Calculated properties

orthorhombic ZnGeN2 [Pna21] / BLYP / E_form -0.1 eV atom⁻¹
LaTe3 [Cmcm] / r2SCAN0 / E_form -1.3 eV atom⁻¹
Na2CdGe2S6 [Cc, monoclinic] / r2SCAN / E_form -0.8 eV atom⁻¹
GaBr3 (gallium(III) bromide) [P21/c, monoclinic] / B3LYP (remark: it relaxed far from the starting structure) / E_form -1.0 eV atom⁻¹; vs experimental value: GaBr3 (phase not stated): formation enthalpy = -386.6 kJ/mol (298 K)
CrOCl [Pmmn] / rev-vdW-DF2 / E_form -1.7 eV atom⁻¹; vs experimental value: formation enthalpy = -1.957 eV/atom (298 K)
rhombohedral caesium germanium chloride [R3m, rhombohedral] / r2SCAN+rVV10 / E_form -1.6 eV atom⁻¹
corundum-type Mg4Ta2O9 / B3LYP / E_form -3.1 eV atom⁻¹
BiCuOSe (bismuth copper selenium oxide) [P4/nmm, tetragonal] / rev-vdW-DF2 / E_form -0.7 eV atom⁻¹
alpha-trilithium nitride / PET-OMATPES (a learned potential that was trained on r2SCAN), at its own relaxed structure and not DFT's / E_form -0.5 eV atom⁻¹; vs experimental value: formation enthalpy = -164.56 kJ/mol (298 K)
La5Si3 [I4/mcm, tetragonal] / r2SCAN+rVV10 / E_form -0.7 eV atom⁻¹
Nb2AlC MAX phase [P63/mmc] / optB88-vdW / E_form -0.6 eV atom⁻¹
HgF2 [Fm-3m] / revPBE / E_form -1.2 eV atom⁻¹; vs experimental value: formation enthalpy = -418 kJ/mol (298 K)
MgTa2O6 [P42/mnm] / PBE / E_form -2.9 eV atom⁻¹
YbCl2 [Pbca] / r2SCAN+D4 / E_form -2.7 eV atom⁻¹; vs experimental value: formation enthalpy = -184.5 kcal/mol (298 K, solution calorimetry)
PrPt [Pnma, orthorhombic] / PBE / E_form -1.1 eV atom⁻¹; vs experimental value: PrPt (Cmcm): formation enthalpy = -206.9 kJ/mol (298 K, high temperature calorimetry)
otavite (cadmium(II) carbonate) / optB88-vdW / E_form -1.5 eV atom⁻¹; vs experimental value: formation enthalpy = -750.6 kJ/mol (otavite, 298 K)